[r2SCAN] Pb3ZrTi2O9 in Cm: hole Fröhlich parameter α_h = 2.04, stabilisation energy of the hole polaron = 117 meV, effective mass of the hole polaron = 0.90 m0, average longitudinal optical (LO) phonon energy = 56 meV
[r2SCAN] LaY5N6 in C2/m: hole Fröhlich parameter α_h = 1.13, stabilisation energy of the hole polaron = 72 meV, effective mass of the hole polaron = 0.76 m0, average longitudinal optical (LO) phonon energy = 63 meV